Simulation summary

- Co6NbTa (P4/mmm), +1.6% uniaxial strain along [001]: DFT (PBE) calculated E_g 0.0 eV
- HgPtO2 (P21/c), +1% uniaxial strain along [010]: DFT (PBEsol) V/N 15 Å^3/atom
- AlSc2N3 (Immm), -0.5% biaxial strain in the (001) plane: r2SCAN meta-GGA cell parameter a 3.052 angstrom, b-axis lattice constant 4.414 angstrom, unit-cell parameter c 9.210 angstrom, ρ 4.254 g/cc, mean nearest-neighbor separation 2.125 angstrom, shortest Sc–X distance (X in the first shell) 2.160 angstrom
- α-Si3N4 (P31c), +3% biaxial strain in the (0001) plane: DFT (PBEsol) cell parameter a 8.023 angstrom, unit-cell parameter c 5.561 angstrom, ρ 3.006 g/cc, mean nearest-neighbor separation 1.757 angstrom, shortest Si–X distance (X in the first shell) 1.747 angstrom, maximum first-shell Si–neighbour separation r_max 1.782 angstrom [experiment: unstrained Si3N4 (hexagonal, P31c): a = 7.748, c = 5.618 Å (298 K, hexagonal form with the longer c axis); unstrained Si3N4 (α, P31c): density = 3.2 g/cm³ (ceramic, hot pressed)]
- VRuO4 (P21/c), -2% biaxial strain in the (001) plane: DFT (PBEsol) density of states N(E) averaged over approximately E_F ± 0.4 eV 0.829 states/eV per atom, ΔE vs. the undeformed cell 11.57 meV per atom, half-trace of the in-plane stress tensor (compression negative) -9.980 GPa
- CaZrO3 (P4mm), on the lattice of PbZrO3: DFT (PBE) mean nearest-neighbor separation 2.119 angstrom, average Ca-site bond length (4 nearest neighbors) 2.430 angstrom
- PdPt3Si4 (Pm), +2.25% biaxial strain in the (010) plane, other dimensions held: DFT-LDA density of states N(E) averaged over approximately E_F ± 0.2 eV 0.252 states/eV per atom, half-trace of the in-plane stress tensor (compression negative) 8.484 GPa
- wurtzite tin carbide: DFT (PBE) formation energy 0.7 eV atom⁻¹